zinc-blende GaAs (F-43m), Pd on Ga's site, in its lowest form at each charge by hybrid DFT (HSE06) (remark: the spin is unsure) => ΔE^f (q = 0, hydrostatic, ΔV/V0 = -1.5%) 1 meV, ΔE^f (q = 0, hydrostatic, ΔV/V0 = +1.5%) -1 meV, strain-induced change in formation energy of the defect in charge state 0, most favourable orientation, (001) biaxial strain of -2% -10 meV, strain-induced change in formation energy of the defect in charge state 0, most favourable orientation, (001) biaxial strain of +2% -10 meV, ΔE_form (-1% strain, uniaxial stress ∥ [110], q = 0, most stable orientation) -1 meV, ΔE_form (+1% strain, uniaxial stress ∥ [110], q = 0, most stable orientation) -2 meV
wurtzite aluminium nitride (P6_3mc, No. 186), Sc-vacancy pair (Sc_{Al}–V_{Al}), ground-state structure at each charge state q by hybrid DFT (HSE06) (remark: not checked against measurements) => formation energy change ΔE_form at the VBM for defect charge -1 and a -1.5% hydrostatic change in cell volume 192 meV, formation energy change ΔE_form at the VBM for defect charge -1 and a +1.5% hydrostatic change in cell volume -208 meV, formation enthalpy change of the defect in charge state -1 with -2% equibiaxial strain in the (001) plane, Fermi energy at the valence-band edge 747 meV, formation enthalpy change of the defect in charge state -1 with +2% equibiaxial strain in the (001) plane, Fermi energy at the valence-band edge -906 meV, formation enthalpy change of the defect in charge state -1 with uniaxial loading along [100] to -1% strain, preferred orientation, Fermi energy at the valence-band edge 142 meV, formation enthalpy change of the defect in charge state -1 with uniaxial loading along [100] to +1% strain, preferred orientation, Fermi energy at the valence-band edge -162 meV
wurtzite gallium mononitride (P6_3mc, No. 186), Cd-Sn pair (Cd_{Ga}–Sn_{Ga}), ground-state structure at each charge state q by hybrid DFT (HSE06) (remark: not checked against measurements) => formation energy change ΔE_form at the VBM for defect charge +1 and a -1.5% hydrostatic change in cell volume 289 meV, formation energy change ΔE_form at the VBM for defect charge +1 and a +1.5% hydrostatic change in cell volume -281 meV, formation enthalpy change of the defect in charge state +1 with +2% equibiaxial strain in the (001) plane, Fermi energy at the valence-band edge -604 meV, formation enthalpy change of the defect in charge state +1 with uniaxial loading along [100] to -1% strain, preferred orientation, Fermi energy at the valence-band edge 162 meV, formation enthalpy change of the defect in charge state +1 with uniaxial loading along [100] to +1% strain, preferred orientation, Fermi energy at the valence-band edge -98 meV
4H-SiC (P63mc), As on Si's site next to S on C's site, in its lowest form at each charge by hybrid DFT (HSE06) (remark: not checked against measurements) => formation energy change ΔE_form at the VBM for defect charge +1 and a -1.5% hydrostatic change in cell volume 318 meV, formation energy change ΔE_form at the VBM for defect charge +1 and a +1.5% hydrostatic change in cell volume -311 meV, formation enthalpy change of the defect in charge state +1 with -2% equibiaxial strain in the (001) plane, Fermi energy at the valence-band edge 744 meV, formation enthalpy change of the defect in charge state +1 with +2% equibiaxial strain in the (001) plane, Fermi energy at the valence-band edge -574 meV, formation enthalpy change of the defect in charge state +1 with uniaxial loading along [100] to -1% strain, preferred orientation, Fermi energy at the valence-band edge 198 meV, formation enthalpy change of the defect in charge state +1 with uniaxial loading along [100] to +1% strain, preferred orientation, Fermi energy at the valence-band edge -97 meV